formula	system	functional	remark	result
perovskite BaTiO<sub>3</sub>:Cd (1 Cd_Ba per 8 f.u.)	stress-free, space group Cm, pseudocubic axes a ≤ b ≤ c	PBEsol on r²SCAN+rVV10 geometries	not checked against measurements; functionals give different space groups	mean Born effective charge Z*<sub>aa</sub> of Ba 2.76 e; mean Born charge of barium in the b direction 2.76 e; average dynamical effective charge of barium in the c direction 2.89 e; mean Born effective charge Z*<sub>aa</sub> of Cd 2.78 e; mean Born charge of cadmium in the b direction 2.78 e; average dynamical effective charge of cadmium in the c direction 2.65 e
a (110) superlattice of perovskite BaTiO3 and CaTiO3	1 and 1 cation planes in turn, stress-free, space group Amm2, pseudocubic axes a ≤ b	PBEsol on r²SCAN+rVV10 geometries	not checked against measurements; functionals give different forms of the perovskite cell	mean Born effective charge Z*<sub>aa</sub> of Ba 2.49 e; mean Born charge of barium in the b direction 3.07 e; average dynamical effective charge of barium in the c direction 2.73 e; mean Born effective charge Z*<sub>aa</sub> of Ca 2.60 e; mean Born charge of calcium in the b direction 2.65 e; average dynamical effective charge of calcium in the c direction 2.48 e
BaZrO<sub>3</sub> (perovskite, 8 f.u.) with Y-for-Zr substitution (×2) and O vacancy (×1)	most stable configuration found, relaxed to zero stress, Pmm2, a<sub>pc</sub> ≤ b<sub>pc</sub> ≤ c<sub>pc</sub>	PBEsol on r²SCAN+rVV10 geometries	not checked against measurements	mean Born effective charge Z*<sub>aa</sub> of Ba 2.77 e; mean Born charge of barium in the b direction 2.63 e; average dynamical effective charge of barium in the c direction 2.73 e; mean Born effective charge Z*<sub>aa</sub> of Zr 6.02 e; mean Born charge of zirconium in the b direction 5.78 e; average dynamical effective charge of zirconium in the c direction 5.77 e
perovskite BaZrO3 with 2 Al for Zr and 1 O vacancy in 8 formula units	lowest arrangement found, stress-free, space group Amm2, pseudocubic axes a ≤ b ≤ c	PBEsol on r²SCAN+rVV10 geometries	not checked against measurements; its symmetry isn't settled	mean Born effective charge Z*<sub>aa</sub> of Ba 2.67 e; mean Born charge of barium in the b direction 2.67 e; average dynamical effective charge of barium in the c direction 2.86 e; mean Born effective charge Z*<sub>aa</sub> of Zr 5.87 e; mean Born charge of zirconium in the b direction 5.87 e; average dynamical effective charge of zirconium in the c direction 6.05 e